First-principles data

r2SCAN+rVV10 gives La2ThSnSe3 (space group Cc, monoclinic) a mass density of 7.48 g/cm^3, a ΔE vs. competing phases of 102 meV atom⁻¹ and a cohesive energy per atom of 5.58 eV/atom.
r2SCAN+U predicts that RbCuNiF6 (space group F-43m) has a mass density of 4.44 g/cm^3 and a ΔE vs. competing phases of 62 meV atom⁻¹.
r2SCAN meta-GGA gives KAgNb2O6 (space group R3m) a mass density of 5.57 g/cm^3, a ΔE vs. competing phases of 19 meV atom⁻¹ and a cohesive energy per atom of 5.78 eV/atom.
Measurements on MoF3 (VF3 type, rhombohedral, R-3c) find a density of 4.64 g/cm³ (powder, directly observed density, not X-ray). r2SCAN+U gives MoF3 (space group Cmmm, orthorhombic) a mass density of 3.48 g/cm^3 and a ΔE vs. competing phases of 60 meV atom⁻¹.
r2SCAN+U predicts that FeInI4Br (space group P1, triclinic) has a mass density of 3.56 g/cm^3 and a ΔE vs. competing phases of 70 meV atom⁻¹.
r2SCAN+rVV10 gives ScGeSe3 (space group R-3, rhombohedral) a mass density of 4.74 g/cm^3, a ΔE vs. competing phases of 12 meV atom⁻¹ and a cohesive energy per atom of 4.39 eV/atom.
DFT (PBE) gives LaMnSi2 (space group Cmcm, orthorhombic) a mass density of 5.59 g/cm^3, a ΔE vs. competing phases of 2 meV atom⁻¹, a cohesive energy per atom of 4.91 eV/atom and a density of states at the Fermi level of 0.35 per eV per atom.
r2SCAN meta-GGA gives RbFe2P2 (space group I4/mmm, tetragonal) a mass density of 4.16 g/cm^3 and a cohesive energy per atom of 3.85 eV/atom.
r2SCAN+U gives Rb2CdFeF6 (space group Immm, orthorhombic) a mass density of 4.76 g/cm^3 and a ΔE vs. competing phases of 0 meV atom⁻¹.
r2SCAN meta-GGA gives Ca5P8 (space group C2/m, monoclinic) a mass density of 2.54 g/cm^3, a ΔE vs. competing phases of -43 meV atom⁻¹ and a cohesive energy per atom of 3.97 eV/atom.
r2SCAN meta-GGA predicts that V4Zn2O (space group P4/mmm) has a mass density of 6.29 g/cm^3, a ΔE vs. competing phases of 97 meV atom⁻¹, a cohesive energy per atom of 4.11 eV/atom and a density of states at the Fermi level of 0.37 per eV per atom.
When ZrCl3 (hexagonal) is measured, the density is 3 g/cm³. r2SCAN+rVV10 predicts that ZrCl3 (space group P-1) has a mass density of 3.43 g/cm^3, a ΔE vs. competing phases of 34 meV atom⁻¹ and a cohesive energy per atom of 4.56 eV/atom.
In experiments on TiP2O7 (cubic, Pa-3), the density is 3.106 g/cm³ (x-ray data). r2SCAN+rVV10 gives TiP2O7 (space group R-3) a mass density of 2.74 g/cm^3, a ΔE vs. competing phases of 23 meV atom⁻¹ and a cohesive energy per atom of 5.90 eV/atom.
DFT (PBE) gives Cs2CdO2 (space group I4/mmm, tetragonal) a mass density of 4.55 g/cm^3, a ΔE vs. competing phases of -49 meV atom⁻¹ and a cohesive energy per atom of 2.76 eV/atom.
When CrOCl (Pmmn) is measured, the density is 3.5 g/cm³. r2SCAN+U+rVV10 predicts that CrOCl (space group Pmmn, orthorhombic) has a mass density of 3.62 g/cm^3 and a ΔE vs. competing phases of 24 meV atom⁻¹.
r2SCAN meta-GGA gives Cs3Sc2Sb3 (space group C2/m, monoclinic) a mass density of 4.21 g/cm^3 and a cohesive energy per atom of 3.03 eV/atom.